crystal & symmetry & case & theory & remark & result & expt. \\
\hline
Ge2ZrTiO6 & R3m & Ga substituting for Ge (site 2 of 2), 1 in 6 & LDA & doubtful: it includes the strain energy of another functional's geometry & energy of substitution 0.85 eV & - \\
O$_{2}$Pb (001) & Pnma & 14.1 Å slab & r2SCAN & doubtful: the cells may differ in a second way, such as a distortion that only some of them made, so their differences needn't come from the stated change & electron affinity (EA) 7.89 eV & - \\
TaTiCo3Ru3 & Pm & - & r2SCAN+rVV10 & doubtful: it includes the strain energy of another functional's geometry & excess enthalpy over a mechanical mixture of Pmm2 TaTiCo$_{6}$ and Pmm2 TaTiRu$_{6}$ 72.83 meV per atom & - \\
Y2ScIn3Se6 & C2/m & (010) surface, 18.0 Å film & PBEsol & - & ionisation energy 3.54 eV & - \\
Au$_{2}$Ca$_{3}$Ga$_{7}$ & C2/m & neutral interstitial hydrogen, vs. pure elements, 36 atoms/cell & r2SCAN & - & formation energy E$_{f}$ 0.38 eV & - \\
Cu$_{4}$Ni$_{4}$Zn (001) & I4/mmm & 7.1 Å slab & LDA & - & WF 5.12 eV & - \\
BaMgGaSn2 & I-4m2 & - & PBEsol & - & density of electronic states g(E) within roughly 0.2 eV on either side of the Fermi level 0.436 states/eV per atom & - \\
Al$_{3}$Nb$_{5}$ (101) & I4/mcm & 4.5 Å slab & HSE06 & - & WF 3.93 eV & - \\
CsRbSrSe2O8 & R3m & - & mBEEF & doubtful: it includes the strain energy of another functional's geometry & E$_{form}$ -1.78 eV/atom & - \\
Pb$_{2}$SeSn$_{2}$Te$_{3}$ (010) & C2/m & 11.1 Å slab & HISS & - & calculated energy gap 0.42 eV & - \\
FeTa$_{4}$Zn (101) & P4/mcc & 3.9 Å slab & HSE06 & - & calculated energy gap 0.00 eV & - \\
ullmannite-type IrSbSe & - & - & HSE06 & - & lattice parameter along the a axis 6.189 Å; ρ 11.01 g cm⁻³; average nearest-neighbor distance 2.564 Å; mean Se–neighbor distance (4 nearest neighbors) 2.564 Å & a = 6.184 Å (pyrite type, 298 K, ordered), density 11.04 g/cm³ (pyrite type, 298 K, ordered, X-ray density) \\
BaCF & C2/m & P substituting for C, 1 in 8 & r2SCAN & - & lattice parameter along the a axis 7.810 Å; unit-cell parameter b 4.380 Å; unit-cell parameter c 7.750 Å; mean separation between the doped site and its nearest neighbour (NN) 1.629 Å; relative variation of the volume per atom 2.245 % & - \\
AuScZnZr & P4mm & tantalum substitutional on zirconium, on 1 of 8 sublattice sites & r2SCAN & - & density of electronic states g(E) within roughly 0.4 eV on either side of the Fermi level 0.752 states/eV per atom & - \\
Cl$_{6}$H$_{3}$K$_{2}$Na & C2/m & - & DD-r2SCANH & - & calculated energy gap 9.06 eV & - \\
Bi3SbSTe5 & Cm & neutral Bi vacancy (site 2 of 3), 30-atom cell & r2SCAN+D3(BJ) & doubtful: the moment doesn't fit the electron count, so bands are partly filled on this k-mesh & total magnetization of the cell 1.437 Bohr magnetons; largest single-site spin moment (m$_{max}$) 0.250 Bohr magnetons & - \\
CdAs2 & Pna21 & (100) surface, 10.3 Å film & HISS & doubtful: it includes the strain energy of another functional's geometry & E$_{surf}$ 0.36 J/m2 & - \\
CaGa$_{3}$Zn (100) & I4mm & 4.1 Å slab & HSE06 & - & calculated energy gap 0.00 eV & - \\
La6CoTe2 & P31m & - & PBEsol+DMFT & - & largest paramagnetic-state d-shell local moment at long times 0.161 Bohr magnetons; largest instantaneous d-electron local moment 1.471 Bohr magnetons & - \\
F$_{6}$SrZn$_{2}$ (010) & C2/m & 8.0 Å slab & r2SCAN+SOC & - & ionisation energy 7.65 eV & - \\
In$_{5}$IrRh$_{4}$ (110) & P4/mmm & 8.8 Å slab & PBEsol & - & WF 4.66 eV & - \\
SiTa$_{2}$ & I4/mcm & titanium substitutional on tantalum, on 1 of 16 sublattice sites & r2SCAN+D3(BJ) & - & energy of substitution -0.31 eV & - \\
InGa4PAs4 & R3m & - & PET-OMat-S+D3(BJ) (machine-learned potential) & - & E$_{form}$ -0.26 eV/atom & - \\
H$_{5}$MgRb$_{3}$ & I4/mcm & antimony substitutional on magnesium, on 1 of 4 sublattice sites & r2SCAN & - & energy of substitution 2.65 eV & - \\
MnPt$_{2}$Zr & I4/mmm & neutral platinum-on-zirconium antisite defect, vs. pure elements, 32 atoms/cell & r2SCAN & - & formation energy E$_{f}$ 1.26 eV & - \\
BaSr2CrF8 & P-1 & (110) surface, 10.6 Å film & r2SCAN+rVV10 & - & net magnetic moment μ 0.33 Bohr magnetons per atom & - \\
S$_{4}$TeZr & P2/m & - & EV93 & - & hole effective mass m$_{h}$* harmonically averaged over directions 0.247 m0 & - \\
TiW2 & I4/mmm & (001) surface, 19.0 Å film & r2SCAN & - & WF 4.00 eV & - \\
NbRh$_{8}$ & I4/mmm & - & PBEsol & - & V/N 13.9 A^3/atom & - \\
AuFe$_{2}$Hf$_{5}$ & I4/mcm & neutral gold vacancy, 32-site supercell & r2SCAN & - & density of electronic states g(E) within roughly 0.4 eV on either side of the Fermi level 0.810 states/eV per atom & - \\
AlB2-type B$_{2}$Y & - & tantalum substitutional on yttrium, on 1 of 8 sublattice sites & PBEsol & - & reflectance R at λ = 589 nm 36.77 %; RI at 589 nm 2.958; Im(ñ) at 589 nm 1.746; RI at 193 nm 2.377; Im(ñ) at 193 nm 1.686 & - \\
HfRe$_{3}$S$_{4}$Te$_{4}$ & R3m & neutral tellurium-on-rhenium antisite defect, vs. pure elements, 24 atoms/cell & optB88-vdW & doubtful: it includes the strain energy of another functional's geometry & formation energy E$_{f}$ 3.54 eV & - \\